First-principles data

* TiPoO4 in C2/c: r2SCANh formation energy from the elements -2.19 eV atom⁻¹
* LiY3O3N in Pm-3m: r2SCAN, for the best-conducting or the mean polarisation ħω_p of the lowest plasmon (most conductive polarisation or polarisation average) 1.92 eV
* Hf5NbN6 in C2/m: DFT-r2SCAN modulus of rigidity (G) 157 GPa, E 399 GPa
* La4Ni3O10 in Cmce: r2SCAN, with independent particles imaginary refractive index k of the film at 248 nm 0.44, Re(ñ) of the film at 248 nm 2.47